First-principles data

crystal & system & method & remark & result \\
\hline
step in which adsorbed CH$_{3}$C(O)N and adsorbed O react to give adsorbed CH$_{2}$C(O)N and adsorbed OH on Cu(111) & - & rev-vdW-DF2 & not checked against measurements & reaction energy for separately adsorbed reactants and products 0.72 eV \\
amorphous InGaZnO$_{4}$ (a-InGaZnO$_{4}$) & O atom (bonded to 1 In, 2 Ga and 1 Zn; 3.15 Å from the defect) at an O vacancy holding one H (charge +1; as H on metal; the missing O was bonded to 2 In and 1 Ga; nearest metals Ga at 1.9 Å, In at 2.1 Å, In at 2.7 Å, In at 3.5 Å and In at 3.6 Å) & r²SCAN & not checked against measurements; a learned potential made the glass; without the cell's charged background, about 0.2 eV higher per unit of positive charge; with the core hole its sign may differ & ΔE$_{B}$(O 1s, initial state) with respect to the pristine-film O average 0.10 eV; O 1s BE shift (initial state only, same atom, defective minus pristine) 0.16 eV \\
deposition of Mo(s) from MoCl$_{5}$(g) and 5/4 N$_{2}$H$_{4}$(g), releasing 5/4 N$_{2}$(g) and 5 HCl(g) & - & ωB97M(2) with measured sublimation enthalpies & the same calculation in ωB97M-V missed its lab check & ΔH_298K for the reaction -1.83 eV \\
monoclinic P21/c ZrO$_{2}$ with 6.25% cation-site La doping and 1.56% of O sites vacant for charge compensation & epitaxially strained to the (001) plane of the polar phase at -3% biaxial strain, in its own lowest-energy orientation, single Zr$_{30}$La$_{2}$O$_{63}$ SQS & r2SCAN+rVV10 & - & mass per unit volume 6.128 g/cm^3; effective IR-active phonon frequency 356 1/cm \\
bare AlN(10-10) surface & C atom (bonded to 2 C and N) of intact adsorbed aniline, at a coverage of 1.08/nm² & r2SCAN on r2SCAN+rVV10 geometries & - & Bader atomic charge q(C) in the electronic ground state 0.22 e \\
gaseous Y(SMe)3 & name: tris(methanethiolato)yttrium & binary-encounter-Bethe (BEB) theory on Hartree-Fock orbitals with an ωB97M-V threshold & not checked against measurements; Hartree-Fock's electronic state may differ from DFT's & total electron-impact ionization cross section at 10 eV 0.415 Å²; total electron-impact ionization cross section at 12 eV 2.50 Å²; total electron-impact ionization cross section at 15 eV 5.85 Å²; total electron-impact ionization cross section at 20 eV 11.4 Å²; total electron-impact ionization cross section at 30 eV 18.5 Å²; total electron-impact ionization cross section at 50 eV 23.6 Å² \\
Ni(CO)$_{3}$ on the Al/Ni-terminated (110) surface of NiAl & - & rev-vdW-DF2 & this method missed its lab check & formation energy w.r.t. Ni(s) + CH$_{4}$(g) + H$_{2}$O(g) + H$_{2}$(g) 4.53 eV \\
methylated amorphous SiO2 (a model of SiOCH), with 2.8 Si-CH3 and 1.4 OH per nm², carrying the product of O-H* + Ru(EtCp)2 → O-Ru(EtCp)* + EtCpH & H2 adsorbed, simulation cell cross-section 1.45 nm² & transition-state theory on r2SCAN+rVV10 & not checked against measurements; one patch of a glass that a learned potential made; the precursor's own reaction is doubtful; the slab may have a lower form & activation energy of non-dissociative desorption at 250 °C (Arrhenius) 0.43 eV; log₁₀ of the Arrhenius prefactor for desorption of the intact molecule, in s⁻¹, at 250 °C 15.3; log10 k$_{des}$ (k$_{des}$ in s⁻¹) for desorption of the intact molecule at 150 °C 10.1; log10 k$_{des}$ (k$_{des}$ in s⁻¹) for desorption of the intact molecule at 250 °C 11.1; log10 k$_{des}$ (k$_{des}$ in s⁻¹) for desorption of the intact molecule at 350 °C 11.8; log10 k$_{des}$ (k$_{des}$ in s⁻¹) for desorption of the intact molecule at 450 °C 12.2 \\
oxygen vacancy in amorphous In–Ga–O (In:Ga = 3:1) & - & DD-PBE0 & a learned potential made the glass; not checked against measurements & SD over sites of the lowest one-hop vacancy diffusion barrier, charge state +2 0.22 eV \\
zinc-blende SiC & substitutional Na on the Si site, neutral defect with 3 unpaired electrons, concentration 1 × 10²⁰ cm⁻³ & r2SCAN + T-matrix and Boltzmann transport & this method missed its lab check; leaves out scattering by the defect's spin or reorientation; the change in the bonds probably reaches beyond the atoms calculated & mean rate of pure mass-difference scattering of phonons by defects at 2 THz 0.0022 ns⁻¹; mean rate of pure mass-difference scattering of phonons by defects at 3 THz 0.012 ns⁻¹; mean rate of pure mass-difference scattering of phonons by defects at 4 THz 0.040 ns⁻¹; mean rate of pure mass-difference scattering of phonons by defects at 6 THz 0.25 ns⁻¹; mean rate of pure mass-difference scattering of phonons by defects at 8 THz 1.3 ns⁻¹; mean rate of pure mass-difference scattering of phonons by defects at 12 THz 9.0 ns⁻¹ \\
GaN & substitutional Sc on the Ga site & HSE06 & - & single stable charge state of the dopant 0.00 e \\
a-In-Zn-O (cation ratio In:Zn = 1:3) & O atom (neighbours Zn at 2.06 Å (which has 3 O), Zn at 2.08 Å (4 O), Zn at 2.09 Å (5 O), In at 2.14 Å (5 O); 2.6 Å from the defect) at an O vacancy holding one H (charge +1; as H on metal; the missing O was bonded to 1 In and 3 Zn; nearest metals Zn at 2.0 Å, Zn at 2.0 Å, In at 2.4 Å, Zn at 2.4 Å and Zn at 3.2 Å) & LAK ΔSCF on r2SCAN geometries & not checked against measurements; a learned potential made the glass; without the cell's charged background, about 0.2 eV higher per unit of positive charge & E$_{B}$(O 1s) − ⟨E$_{B}$(O 1s, defect-free film)⟩ -0.44 eV \\
the reaction Al(C2H5)Cl2* → Al(C2H5)Cl* + Cl* on Al/Ir-terminated IrAl(110) & - & RPBE//rev-vdW-DF2 & - & energy barrier for the surface reaction from the adsorbed initial state 0.35 eV; E$_{a}$,app (from the gas-phase reactant) -0.56 eV \\
a regular O atom near the interface of amorphous HfO2 on amorphous InGaZn4O7 & 1.8 Å into the amorphous HfO2 from interface 1, total charge +1, reaction: O-H → H on another O, sought towards the channel's middle & r2SCAN + transition-state theory with a kT/h prefactor & one path at one site in one model; not checked against measurements & log10(k$_{forward}$ [s⁻¹]), ZPE included, at 125 °C 8.8; log10(k$_{forward}$ [s⁻¹]), ZPE included, at 400 °C 10.7; log10 of the backward rate constant in s⁻¹, including ZPE correction, at 125 °C 9.0; log10 of the backward rate constant in s⁻¹, including ZPE correction, at 400 °C 10.8 \\
dissociative electron attachment to gas-phase Ta(OH) giving OH⁻ and Ta & - & r2SCAN-D4//ωB97X-D3(BJ) & not checked against measurements; includes a large, rough spin-orbit shift; an atom's spin-orbit lowering may be too small & thermochemical threshold at 0 K 3.15 eV \\
ring-opening reaction of cyclo[CCHCHCHCHCH]* to adsorbed CHCHCHCCHCH over Ru(10-11) & - & optB88-vdW//rev-vdW-DF2 & the same calculation in rev-vdW-DF2 missed its lab check & energy barrier for the surface reaction from the adsorbed initial state 1.12 eV \\